Calculated properties

Compound, Space group, Case, expt., Method, Result
Pb3MgS4, No. 166, -, -, DFT (PBEsol), D_calc 6.802 g/cm^3; mean nearest-neighbour distance 2.836 Å; lattice parameter a 4.037 Å; c-axis lattice parameter 40.17 Å; average Mg-site bond length (6 nearest neighbors) 2.693 Å
Li2ScAlO4, No. 164, -, -, DFT (PBE), D_calc 2.735 g/cm^3; mean nearest-neighbour distance 1.835 Å; lattice parameter a 3.062 Å; c-axis lattice parameter 11.21 Å; average Li-site bond length (2 nearest neighbors) 1.766 Å
B1 ZnTe, -, -, "ZnTe (zincblende, F-43m): density = 5.64 g/cm³", DFT (PBEsol), D_calc 7.059 g/cm^3; mean nearest-neighbour distance 2.831 Å; lattice parameter a 5.663 Å; average Zn-site bond length (6 nearest neighbors) 2.831 Å
Mg2GeSiN4, No. 4, -, -, DFT (PBEsol), D_calc 3.808 g/cm^3; mean nearest-neighbour distance 1.853 Å; lattice parameter a 5.390 Å; b-axis lattice constant 5.074 Å; c-axis lattice parameter 6.550 Å; conventional unit cell angle β 90.14 °
WReS2Te2, P3m1, -, -, rVV10, D_calc 8.590 g/cm^3; mean nearest-neighbour distance 2.548 Å; lattice parameter a 3.372 Å; c-axis lattice parameter 13.53 Å; average Re-site bond length (6 nearest neighbors) 2.608 Å
SmYAu2Bi4, P4mm, -, -, DFT (PBEsol), D_calc 11.90 g/cm^3; mean nearest-neighbour distance 3.097 Å; lattice parameter a 4.626 Å; c-axis lattice parameter 9.578 Å; average Sm-site bond length (12 nearest neighbors) 3.341 Å
defect stannite ZnGa2Se4, -, -, ZnGa2Se4 (tetragonal): density = 5.215 g/cm³ (calculated from X-ray cell), DFT (PBE), D_calc 4.965 g/cm^3; mean nearest-neighbour distance 2.467 Å; lattice parameter a 5.528 Å; c-axis lattice parameter 11.39 Å; average Ga-site bond length (4 nearest neighbors) 2.463 Å
NiAs-type PtSn, -, -, "density = 13.18 g/cm³ (niggliite, nickeline group), a = 4.111, c = 5.439 Å (NiAs type (B8), X-ray diffraction)", DFT (PBEsol), D_calc 13.00 g/cm^3; mean nearest-neighbour distance 2.732 Å; lattice parameter a 4.125 Å; average Pt-site bond length (8 nearest neighbors) 2.737 Å
In2SbAs, P3m1, -, -, DFT (PBE), D_calc 5.361 g/cm^3; mean nearest-neighbour distance 2.745 Å; lattice parameter a 4.528 Å; c-axis lattice parameter 14.87 Å; average Sb-site bond length (4 nearest neighbors) 2.834 Å
ordered PdTe0.5Se0.5, No. 187, -, -, DFT (PBEsol), D_calc 7.468 g/cm^3; mean nearest-neighbour distance 2.514 Å; lattice parameter a 4.265 Å; c-axis lattice parameter 17.76 Å; average distance from the Pd site to its first coordination shell 2.521 Å
LiCuO, No. 15, P = 2.5 GPa, -, DFT (r2SCAN), D_calc 4.407 g/cm^3; mean nearest-neighbour distance 1.843 Å; average Li-site bond length (2 nearest neighbors) 1.871 Å
BN, No. 187, -, "a = 2.504, c = 6.674 Å (α-BN, graphite type); BN (phase not stated): density = 2.27 g/cm³ (theoretical density)", rVV10, D_calc 2.268 g/cm^3; mean nearest-neighbour distance 1.453 Å; lattice parameter a 2.516 Å; minimum pair distance r_min around B sites 1.453 Å